A (100) film of CaAgCuSi2 (about 8 Å thick, with Cd for the outermost Ag) was studied in DFT (PBEsol), where its calculated band gap equals 0.0 eV.
Within HSE06 hybrid DFT, a Nb-for-Sn substitution (NbSn) in cubic intermetallic IrSn2 (space group Fm-3m, cubic) (1 of 16 replaced) is found to have a density of states within about 0.4 eV of the Fermi level of 0.314 states/eV per atom.